PBE+D3(BJ) predicts that WMoO4 in Cm (at 4.5 GPa) has a directional harmonic mean hole mass ⟨1/m_h*⟩⁻¹ of 0.416 m0.

PBEsol predicts that MgZn₅O₆ in #21 (-1.5% uniaxial strain along [001]) has a directional harmonic mean hole mass ⟨1/m_h*⟩⁻¹ of 0.515 m0, a strain energy per atom of 0.475 meV/atom and a uniaxial tensile stress (negative in compression) of -0.750 GPa.

LDA gives BeSeO₄ in #82 (remark: doubtful) a directional harmonic mean hole mass ⟨1/m_h*⟩⁻¹ of 2.673 m0.

r²SCAN predicts that ordered Hf₀.₅Zr₀.₅O₂ in #7 has a directional harmonic mean hole mass ⟨1/m_h*⟩⁻¹ of 1.910 m0.

PBE+D3(BJ) predicts that monoclinic Ga₂S₃ in #9 (remark: doubtful) has a directional harmonic mean hole mass ⟨1/m_h*⟩⁻¹ of 0.731 m0.

PBEsol gives ordered Ba₀.₅Sr₀.₅ZrO₃ in #123 (remark: doubtful) a directional harmonic mean hole mass ⟨1/m_h*⟩⁻¹ of 1.226 m0.

GLLB-SC predicts that TaNbO₅ in #10 (remark: doubtful) has a directional harmonic mean hole mass ⟨1/m_h*⟩⁻¹ of 6.121 m0.

PBE+D3(BJ) gives BeZnS₂ in #156 a directional harmonic mean hole mass ⟨1/m_h*⟩⁻¹ of 0.565 m0.

PBEsol+U gives NaAuRe₂O₈ in #82 (remark: doubtful) a directional harmonic mean hole mass ⟨1/m_h*⟩⁻¹ of 3.039 m0.

PBEsol gives Na6BiSbO8 in P2 (-4.5% biaxial strain in the (100) plane) (remark: doubtful) a directional harmonic mean hole mass ⟨1/m_h*⟩⁻¹ of 4.180 m0.

PBE predicts that Al₈As₇Bi in #25 (remark: doubtful) has a directional harmonic mean hole mass ⟨1/m_h*⟩⁻¹ of 0.221 m0.

PBEsol predicts that BiIn₂GaO₆ in #146 has a directional harmonic mean hole mass ⟨1/m_h*⟩⁻¹ of 1.951 m0.

LDA gives KLiTe in #129 (-1.5% biaxial strain in the (001) plane) (remark: doubtful) a directional harmonic mean hole mass ⟨1/m_h*⟩⁻¹ of 0.709 m0.

r²SCAN gives Sr2HgB2O6 in R-3m (-1% biaxial strain in the (0001) plane) (remark: doubtful) a directional harmonic mean hole mass ⟨1/m_h*⟩⁻¹ of 1.296 m0.

PBEsol gives wurtzite AlN (-1% uniaxial strain along [0001]) a directional harmonic mean hole mass ⟨1/m_h*⟩⁻¹ of 0.641 m0, a strain energy per atom of 1.009 meV/atom and a uniaxial tensile stress (negative in compression) of -2.925 GPa.

WC gives K₂MgHfO₄ in #12 a directional harmonic mean hole mass ⟨1/m_h*⟩⁻¹ of 2.022 m0.